At the r2SCAN level, a (110)-oriented surface of GaIn2Mg [I-4m2, No. 119] (4.4 Å film) (remark: doubtful) shows a density of states within about 0.2 eV of the Fermi level of 0.462 states/eV per atom.